Q: What does PBEsol give for K2FeCoSe4 (space group C2) (+2.4% biaxial strain in the (001) plane, other dimensions held)?
A: The net spin moment is 0.13 Bohr magnetons per atom.

Q: What does r2SCAN give for CuFeC2O6 (space group R-3)?
A: The net spin moment is 0.50 Bohr magnetons per atom.

Task: estimate the PBEsol result for TiCrCo2Sb2 (titanium chromium cobalt antimonide) (space group R3m) (+1.5% uniaxial strain along [11-20], other dimensions held).
Answer: net spin moment 0.33 Bohr magnetons per atom

Q: What does PBEsol give for MnFeTiO5 (manganese iron titanium oxide) (space group Cm)?
A: The net spin moment is 0.00 Bohr magnetons per atom.

Task: estimate the rev-vdW-DF2 result for Co2PCl (space group R3m) (at 1 GPa).
Answer: net spin moment 0.37 Bohr magnetons per atom

Q: What does PBE give for MoCoGe (molybdenum cobalt germanide) (space group P-62m)?
A: The net spin moment is 0.45 Bohr magnetons per atom.

Task: estimate the PBEsol result for LiNbO3-type MnTiO3 (-2.25% biaxial strain in the (0001) plane, other dimensions held).
Answer: net spin moment 0.00 Bohr magnetons per atom

Task: estimate the r2SCAN result for MoCo3 (space group Pm-3m).
Answer: net spin moment 0.29 Bohr magnetons per atom

Task: estimate the PBEsol result for intermetallic MnFePd6 (space group P4/mmm) (on the lattice of MnFeNi6).
Answer: net spin moment 1.00 Bohr magnetons per atom

Q: What does PBEsol give for yavapaiite-type BaMoP2O8 (-1% biaxial strain in the (001) plane)?
A: The net spin moment is 0.17 Bohr magnetons per atom.

Q: What does r2SCAN give for eta-Fe5Si3 (-3.6% biaxial strain in the (0001) plane)?
A: The net spin moment is 1.01 Bohr magnetons per atom.
Experiment gives unstrained Fe5Si3 (D8_8 (Mn5Si3 type), P63/mcm) a saturation moment per atom of 0.606 μB (0 K).

Q: What does r2SCAN give for Sr2FeTaO6 (strontium iron tantalum oxide) (space group P4/mmm) (+1.6% uniaxial strain along [100])?
A: The net spin moment is 0.47 Bohr magnetons per atom.